Calculated properties

tetragonal B$_2$AsP (space group P$\bar{4}$m2) was studied in r²SCAN, where its energy of mixing from BP and BAs in the F-43m structure equals 15.95 meV/atom.
cubic B$_4$AsP$_3$ (space group P$\bar{4}$3m) was studied in RPA@r2SCAN, where its energy of mixing from BP and BAs in the F-43m structure equals 17.26 meV/atom.